crystal  case  theory  remark  activation barrier relative to the adsorbed state [eV]  E_TS relative to the separated reactants [eV]  largest barrier from any local minimum along the path [eV]  reaction energy from the separated reactants to the adsorbed products [eV]  E(separated products) − E(separated reactants) [eV]  ΔE_r for non-interacting reactants going to non-interacting products, with the surface annealed [eV]
TiN(111), with a full layer of O in the places of the next N, and H on one O in three, carrying the product of O-H* + CoCp2 → O-Co(C5H5)* + CpH  reaction Co(C5H5)* + H2 → CoH* + CpH, 0.93 nm² supercell  rev-vdW-DF2//r²SCAN+rVV10  not checked against measurements; the precursor's own reaction is doubtful; the reference surface isn't in its lowest form  0.52  0.40  0.70  0.12  2.04  1.82